Calculated properties

formula & space group & system & functional & remark & substitution energy E$_{sub}$ [eV] \\
\hline
cubic Hf3N4 & I-43d & Ba substituting for Hf, 1 in 12 & DFT-LDA & doubtful: it includes the strain energy of another functional's geometry & 7.1 \\
Fe7Co & Pmmm & Ga substituting for Co, 1 in 4 & r2SCAN meta-GGA & doubtful: it includes the strain energy of another functional's geometry & 0.0 \\
InPt$_4$ & C2/c & Zn$_{\mathrm{In}}$ center, 1 of 6 replaced & BEEF-vdW & - & 0.3 \\
Co$_5$Ge$_3$ & P6$_3$/mcm & Zn$_{\mathrm{Ge}}$ center, 1 of 12 replaced & DFT (PBEsol) & - & 0.6 \\
Co3Si & P63/mmc & Al substituting for Si, 1 in 6 & r2SCAN meta-GGA & doubtful: the cells may be in different spin or electronic states, so their differences needn't come from the stated change & -1.6 \\
Ca2Zn3GaGe4 & C222 & Cd substituting for Zn (4-fold site), 1 in 9 & PET-OMat-S (machine-learned potential) & - & 0.3 \\
SrMnP & P4/nmm & Cr substituting for Mn, 1 in 8 & SevenNet-0 (machine-learned potential) & - & 0.3 \\
Nb2FePtSn2 & Fdd2 & Tl substituting for Sn, 1 in 8 & DFT (PBEsol) & doubtful & 1.8 \\
MoSSe$_3$W & Pmm2 & Sb$_{\mathrm{S}}$ center, 1 of 8 replaced & DFT (PBEsol) & doubtful: it includes the strain energy of another functional's geometry & 2.6 \\
RbK2LaBr6 & R3 & Y substituting for La, 1 in 4 & rev-vdW-DF2 & doubtful: it includes the strain energy of another functional's geometry & 0.3 \\
Ba$_2$CaSr & F$\bar{4}$3m & Zr$_{\mathrm{Ca}}$ center, 1 of 8 replaced & HSE06 hybrid DFT & doubtful: it includes the strain energy of another functional's geometry & 2.5 \\
A15 Cr$_3$Ge & - & Fe$_{\mathrm{Ge}}$ center, 1 of 8 replaced & r2SCAN+rVV10 & - & 1.1 \\
Al$_3$Pd$_2$Y & P6/mmm & Cd$_{\mathrm{Al}}$ center, 1 of 18 replaced & r2SCAN meta-GGA & - & 1.0 \\
As$_2$O$_3$ & C2 & Pb$_{\mathrm{As}}$ center, 1 of 12 replaced & r2SCAN+rVV10 & doubtful: it includes the strain energy of another functional's geometry & 1.5 \\
GeSi$_7$ & P1 & Sb$_{\mathrm{Si}}$ center (site 6 of 14), 1 of 28 replaced & r2SCAN meta-GGA & - & 1.0 \\
CuAu-type IrNb & - & Sb$_{\mathrm{Nb}}$ center, 1 of 16 replaced & MACE-MPA-0 (machine-learned potential) & - & 1.0 \\
H$_6$IrMgNa & F$\bar{4}$3m & Mn$_{\mathrm{Ir}}$ center, 1 of 4 replaced & MS-PBEl & - & 2.7 \\
Ta2WMo & Fm-3m & Mn substituting for Mo, 1 in 8 & r2SCAN meta-GGA & - & 0.5 \\
M-NbO$_4$Y & - & H$_{\mathrm{O}}$ center (4-fold site), 1 of 16 replaced & HSE06 hybrid DFT & - & 5.3 \\
O$_2$Si & P2$_1$2$_1$2$_1$ & Te$_{\mathrm{Si}}$ center (site 1 of 2), 1 of 8 replaced & DFT (PBEsol) & doubtful: it relaxed to a cell whose proportions differ from the given one's by over 8% & 6.8 \\
Ni3B & P1 & Cu substituting for Ni (next to 3 B and 10 Ni), 1 in 24 & HSE06 hybrid DFT & doubtful: it includes the strain energy of another functional's geometry & 0.2 \\
B2NP & Pmc21 & S substituting for P, 1 in 16 & PET-MAD-S 1.6 (machine-learned potential) & - & -0.3 \\
MoS$_3$SeV & Pmm2 & Bi$_{\mathrm{S}}$ center (site 2 of 3), 1 of 12 replaced & rVV10 & - & 2.0 \\
Ag$_6$CaGa$_4$ & P$\bar{6}$m2 & Pb$_{\mathrm{Ag}}$ center (10-fold site), 1 of 18 replaced & r2SCAN+rVV10 & doubtful: it includes the strain energy of another functional's geometry & 0.5 \\